Simulation summary

Compound	Space group	Functional	Remark	Theoretical band gap [eV]
C10H18N2NiO8	P21/c, #14	r2SCAN+rVV10	-	2.81
CsGeBrF2	P21/m, #11	hybrid DFT (HSE06)	-	4.60
KC3O4N3	C2/m, #12	hybrid DFT (HSE06)	-	1.61
CsAg3HfS4	P-43m	hybrid DFT (HSE06)	-	2.37
Cs3La2TbTe6	C2/m, #12	r2SCAN+rVV10	4f levels left out	1.78
C15H13FN2S	P-1, #2	hybrid DFT (HSE06)	-	3.60
La3GeTe2	C2/c, #15	hybrid DFT (HSE06)	-	0.00
Ni(ClO4)2	R-3	hybrid DFT (HSE06)	-	5.51
NaIBr	C2/m, #12	hybrid DFT (HSE06)	-	2.23
Tb3CuSnSe7	P63	hybrid DFT (HSE06)	4f levels left out	1.93
Rb2KTlF6	C2/m, #12	hybrid DFT (HSE06)	-	5.78
Mg3CoPd12	P4/mmm	DFT (r2SCAN)	-	0.00